First-principles data

| compound | symmetry | method | magnetization M [μB per atom] |
|---|---|---|---|
| IrFr2F6 | #139 | r2SCAN meta-GGA | 0.11 |
| Ta4Co4Ir5 | I4/m | r2SCAN meta-GGA | 0.48 |
| PuSr3N4 | #42 | r2SCAN meta-GGA | 0.25 |
| ReTl2KCl8 | #10 | r²SCAN+rVV10 | 0.17 |
| KTlFeCl5 | C2/c | r²SCAN+U+rVV10 | 0.00 |
| NpCd2HgO6 | #146 | r2SCAN meta-GGA | 0.00 |
| Ti2Mn | I4/mmm | r2SCAN meta-GGA | 0.38 |
| Mn6O5F7 | Amm2 | r²SCAN+U | 0.00 |
| HfY5 | #65 | r2SCAN meta-GGA | 0.09 |
| FeBaF5 | #14 | r²SCAN+U | 0.00 |
| LiMnP2S6 | C2 | r²SCAN+rVV10 | 0.00 |
| Pt6PdMn5 | #71 | r2SCAN meta-GGA | 0.00 |